Calculated properties

formula & symmetry & case & method & remark & result \\
\hline
monoclinic ZrO2 & P21/c & Al on Zr's site next to Y on Zr's site, charge -2 & r²SCAN & such values missed their lab check & initial-state O 1s binding-energy shift from the perfect crystal (one atom 3.1 Å from the defect's centre, the higher in value of 2 sorts there) -0.57 eV; initial-state O 1s binding-energy shift from the perfect crystal (one atom 3.4 Å from the defect's centre) -1.06 eV; initial-state O 1s binding-energy shift from the perfect crystal (one atom 3.5 Å from the defect's centre) -0.58 eV; initial-state O 1s binding-energy shift from the perfect crystal (one atom 3.9 Å from the defect's centre, the lower in value of 2 sorts there) -0.50 eV; initial-state O 1s binding-energy shift from the perfect crystal (one atom 3.9 Å from the defect's centre, the higher in value of 2 sorts there) -0.40 eV; initial-state O 1s binding-energy shift from the perfect crystal (one atom 4.2 Å from the defect's centre) -0.55 eV \\
monoclinic gallia & - & Sn-on-Ga substitution complexed with an Al-on-Ga substitution (Sn$_\text{Ga}$–Al$_\text{Ga}$), charge state +1, at the Ga site coordinated by 6 O at 1.94–2.07 Å & r²SCAN & such values missed their lab check & initial-state O 1s binding-energy shift from the perfect crystal (one atom 3.2 Å from the defect's centre, the higher in value of 2 sorts there) 0.22 eV; initial-state O 1s binding-energy shift from the perfect crystal (one atom 3.4 Å from the defect's centre, the lower in value of 2 sorts there) 0.71 eV; initial-state O 1s binding-energy shift from the perfect crystal (one atom 3.4 Å from the defect's centre, the higher in value of 2 sorts there) 0.78 eV \\
alpha-Al2O3 & R-3c & Ca on Al's site next to a vacancy of Al, charge -2 & r²SCAN & such values missed their lab check & initial-state O 1s binding-energy shift from the perfect crystal (one atom 1.1 Å from the defect's centre) -1.61 eV; initial-state O 1s binding-energy shift from the perfect crystal (one atom 1.9 Å from the defect's centre) -1.02 eV; initial-state O 1s binding-energy shift from the perfect crystal (one atom 2.1 Å from the defect's centre) -1.17 eV; initial-state O 1s binding-energy shift from the perfect crystal (one atom 2.2 Å from the defect's centre) -0.90 eV; initial-state O 1s binding-energy shift from the perfect crystal (one atom 2.4 Å from the defect's centre) -1.14 eV; initial-state O 1s binding-energy shift from the perfect crystal (one atom 2.7 Å from the defect's centre, the lower in value of 2 sorts there) -1.42 eV \\
monoclinic hafnium dioxide & - & Mg-on-Hf substitution complexed with a Mg-on-Hf substitution (Mg$_\text{Hf}$–Mg$_\text{Hf}$), q = -2 & r²SCAN & such values missed their lab check & initial-state O 1s binding-energy shift from the perfect crystal (one atom 3.0 Å from the defect's centre, the higher in value of 2 sorts there) -0.62 eV; initial-state O 1s binding-energy shift from the perfect crystal (one atom 3.1 Å from the defect's centre, the lower in value of 2 sorts there) -0.85 eV; initial-state O 1s binding-energy shift from the perfect crystal (one atom 3.1 Å from the defect's centre, the higher in value of 2 sorts there) 2.01 eV; initial-state O 1s binding-energy shift from the perfect crystal (one atom 3.2 Å from the defect's centre) -0.77 eV; initial-state O 1s binding-energy shift from the perfect crystal (one atom 3.8 Å from the defect's centre) -0.77 eV; initial-state O 1s binding-energy shift from the perfect crystal (one atom 3.9 Å from the defect's centre) -0.61 eV \\